formula & case & theory & remark & result \\
\hline
elementary step RhCl(PF3)* → Rh(PF3)* + Cl* on the Si-terminated (011) surface of MnP-type RhSi (axes b < a < c) & - & harmonic transition-state theory on optB88-vdW//rev-vdW-DF2 & the same calculation in rev-vdW-DF2 missed its lab check on barriers & base-10 logarithm of the forward reaction rate constant in s⁻¹ at 200 °C 9.6; base-10 logarithm of the forward reaction rate constant in s⁻¹ at 300 °C 10.2; base-10 logarithm of the forward reaction rate constant in s⁻¹ at 400 °C 10.5; lg(k_rev/s⁻¹) at 300 °C, site-normalised, unit coverages 8.5 \\
elementary step *NH → *H + *N on the Si-terminated tetragonal MoSi2(112) surface & - & harmonic transition-state theory on optB88-vdW//rev-vdW-DF2 & the same calculation in rev-vdW-DF2 missed its lab check on barriers & base-10 logarithm of the forward reaction rate constant in s⁻¹ at 200 °C 0.9; base-10 logarithm of the forward reaction rate constant in s⁻¹ at 300 °C 3.1; base-10 logarithm of the forward reaction rate constant in s⁻¹ at 400 °C 4.6 \\
reaction Ru(cymene)(chd)* + O* → Ru(cymene)* + cyclo[CH(O)CH2CH2CHCHCH]* on Ru(10-15) & chd: 1,3-cyclohexadiene, cymene: p-cymene & harmonic transition-state theory on rev-vdW-DF2 & this method missed its lab check on barriers; the barrier may be far too high, as the path may not begin at the reactant's lowest pose & base-10 logarithm of the per-site forward rate constant in s⁻¹ at 200 °C and unit coverages -16.8; base-10 logarithm of the per-site forward rate constant in s⁻¹ at 300 °C and unit coverages -11.5; base-10 logarithm of the per-site forward rate constant in s⁻¹ at 400 °C and unit coverages -7.8; lg(k_rev/s⁻¹) at 300 °C, site-normalised, unit coverages -5.2 \\
CH3CH2OH* dissociation to CH3CH2O* + H* at the (111) surface of rhodium & - & harmonic transition-state theory on RPBE//rev-vdW-DF2 & - & base-10 logarithm of the forward reaction rate constant in s⁻¹ at 200 °C 4.9; base-10 logarithm of the forward reaction rate constant in s⁻¹ at 300 °C 6.2; base-10 logarithm of the forward reaction rate constant in s⁻¹ at 400 °C 7.2; lg(k_rev/s⁻¹) at 300 °C, site-normalised, unit coverages 5.6; log10 of the probability of reaction per surface impingement from the gas at 300 °C -10.9 \\
reaction TiF* → Ti* + F* on Si/Ti-terminated C54-TiSi2(131) (axes a < b < c) & - & harmonic transition-state theory on RPBE//rev-vdW-DF2 & - & base-10 logarithm of the forward reaction rate constant in s⁻¹ at 200 °C 0.8; base-10 logarithm of the forward reaction rate constant in s⁻¹ at 300 °C 2.9; base-10 logarithm of the forward reaction rate constant in s⁻¹ at 400 °C 4.5; lg(k_rev/s⁻¹) at 300 °C, site-normalised, unit coverages 7.0 \\
HCO* dissociation to CH* + O* at the (111) surface of molybdenum & - & harmonic transition-state theory on r2SCAN+rVV10//rev-vdW-DF2 & the same calculation in rev-vdW-DF2 missed its lab check on barriers & base-10 logarithm of the forward reaction rate constant in s⁻¹ at 200 °C 8.0; base-10 logarithm of the forward reaction rate constant in s⁻¹ at 300 °C 8.9; base-10 logarithm of the forward reaction rate constant in s⁻¹ at 400 °C 9.5; lg(k_rev/s⁻¹) at 300 °C, site-normalised, unit coverages -4.9 \\
the reaction CHCCHCCH* → CHCCH* + CHC* on Si-terminated PtSi(011) (axes b < a < c) & - & harmonic transition-state theory on rev-vdW-DF2 & this method missed its lab check on barriers; a much lower path may exist & base-10 logarithm of the forward reaction rate constant in s⁻¹ at 200 °C -9.3; base-10 logarithm of the forward reaction rate constant in s⁻¹ at 300 °C -5.3; base-10 logarithm of the forward reaction rate constant in s⁻¹ at 400 °C -2.4; lg(k_rev/s⁻¹) at 300 °C, site-normalised, unit coverages -2.6 \\
Al(CH3)ClF* dissociation to Al(CH3)Cl* + F* on the RhAl(110) surface exposing both Al and Rh & - & harmonic transition-state theory on optB88-vdW//rev-vdW-DF2 & the same calculation in rev-vdW-DF2 missed its lab check on barriers & base-10 logarithm of the forward reaction rate constant in s⁻¹ at 200 °C 5.7; base-10 logarithm of the forward reaction rate constant in s⁻¹ at 300 °C 7.0; base-10 logarithm of the forward reaction rate constant in s⁻¹ at 400 °C 8.0; lg(k_rev/s⁻¹) at 300 °C, site-normalised, unit coverages 11.7; log10 of the probability of reaction per surface impingement from the gas at 300 °C 0.0 \\